The (110) surface of HfPd2In in P4/mmm (9.5 Å film) was studied in GGA-PBEsol, where its density of states within about 0.2 eV of the Fermi level equals 0.544 states/eV per atom.
Within rMS-RPBEl, the (10-10) surface of Au3Cu3Ga in P63/m (12.5 Å film) is found to have a density of states within about 0.2 eV of the Fermi level of 0.315 states/eV per atom.
a tetragonal Au₅Cu(110) slab in P4/mmm (8.1 Å thin film) was studied in r²SCAN+SOC, where its density of states within about 0.2 eV of the Fermi level equals 0.318 states/eV per atom.
Within r²SCAN, a trigonal Sc₃Ir₂Co(10-10) slab in P-3m1 (11.6 Å thin film) is found to have a density of states within about 0.2 eV of the Fermi level of 0.407 states/eV per atom, a spin polarisation near the Fermi level of -1.65 % and a largest spin moment on one atom of 1.742 μB.